Computed values

[r²SCAN] ordered AlSb0.25As0.75 [Pmm2, orthorhombic]: shear modulus (Hill average) = 41.36 GPa, Young's modulus (Hill average) = 103.7 GPa, Poisson's ratio (Hill average) = 0.253, Vickers hardness (empirical estimate) = 6.245 GPa, longitudinal speed of sound in a polycrystal = 5.690 km/s
[MACE-MPA-0 (machine-learned potential)] Ag2CdSiSe4 [Aem2, orthorhombic]: shear modulus (Hill average) = 11.56 GPa, Young's modulus (Hill average) = 31.84 GPa, highest zone-centre vibration of the computed cell = 374.7 cm⁻¹, energy relative to the I-4 order = 7.278 meV/atom
[rVV10] ordered ZrS0.5SeTe0.5 [P3m1, trigonal]: shear modulus (Hill average) = 13.17 GPa, Young's modulus (Hill average) = 35.10 GPa, elastic constant C11 = 92.96 GPa, elastic constant C12 = 41.83 GPa, elastic constant C13 = 16.41 GPa, elastic constant C33 = 32.87 GPa
[MACE-MPA-0 (machine-learned potential)] Tl2ZnSiS4 [C2/m, monoclinic]: shear modulus (Hill average) = 13.68 GPa, Young's modulus (Hill average) = 35.19 GPa, Poisson's ratio (Hill average) = 0.286, longitudinal speed of sound in a polycrystal = 2.835 km/s, transverse speed of sound in a polycrystal = 1.552 km/s, elastic Debye temperature = 181.1 K
[optB88-vdW] zinc blende AlAs [F-43m, cubic]: shear modulus (Hill average) = 41.74 GPa, Young's modulus (Hill average) = 103.7 GPa, elastic constant C11 = 105.5 GPa, elastic constant C12 = 47.87 GPa, elastic constant C44 = 53.50 GPa; vs observed: shear modulus 44 GPa, Young's modulus 116 GPa, C11 119.3 GPa (zinc blende, 300 K), C12 57 GPa, C44 57.2 GPa (zinc blende, 300 K)
[PET-OMat-S (machine-learned potential)] NbMoN2 [P-6m2, hexagonal]: shear modulus (Hill average) = 124.2 GPa, Young's modulus (Hill average) = 327.9 GPa, elastic constant C11 = 398.9 GPa, elastic constant C12 = 220.5 GPa, elastic constant C13 = 250.3 GPa, elastic constant C33 = 520.1 GPa
[GFN1-xTB (tight binding)] Ge3C [P3m1, trigonal]: shear modulus (Hill average) = 36.37 GPa, Young's modulus (Hill average) = 96.71 GPa, elastic constant C11 = 135.9 GPa, elastic constant C12 = 76.87 GPa, elastic constant C13 = 58.60 GPa, elastic constant C33 = 195.9 GPa
[PET-OMat-S (machine-learned potential)] Cs5Cd2As3 [I4/mmm, tetragonal]: shear modulus (Hill average) = 7.66 GPa, Young's modulus (Hill average) = 20.08 GPa, elastic constant C11 = 23.49 GPa, elastic constant C12 = 17.26 GPa, elastic constant C13 = 11.07 GPa, elastic constant C33 = 33.51 GPa
[PET-OMat-S (machine-learned potential)] NbGe2Sb [R3m, rhombohedral] (remark: doubtful: it relaxed to a cell whose proportions differ from the given one's by over 8%): shear modulus (Hill average) = 22.55 GPa, Young's modulus (Hill average) = 60.67 GPa, elastic constant C11 = 102.8 GPa, elastic constant C12 = 55.05 GPa, elastic constant C13 = 50.07 GPa, elastic constant C33 = 79.33 GPa
[PET-OMat-S (machine-learned potential)] Mo2Pt4NiSi5 [Pm, monoclinic]: shear modulus (Hill average) = 70.81 GPa, Young's modulus (Hill average) = 187.9 GPa, Poisson's ratio (Hill average) = 0.327, longitudinal speed of sound in a polycrystal = 5.022 km/s, transverse speed of sound in a polycrystal = 2.549 km/s, elastic Debye temperature = 345.9 K
[SevenNet-0 (machine-learned potential)] ScInGa2O6 [P-3m1, trigonal]: shear modulus (Hill average) = 70.43 GPa, Young's modulus (Hill average) = 185.4 GPa, elastic constant C11 = 253.1 GPa, elastic constant C12 = 133.4 GPa, elastic constant C13 = 123.8 GPa, elastic constant C33 = 246.7 GPa
[PET-OMat-S (machine-learned potential)] LaPt3B [P6/mmm, hexagonal]: shear modulus (Hill average) = 44.20 GPa, Young's modulus (Hill average) = 111.7 GPa, elastic constant C11 = 283.2 GPa, elastic constant C12 = 105.0 GPa, elastic constant C13 = 45.78 GPa, elastic constant C33 = 45.98 GPa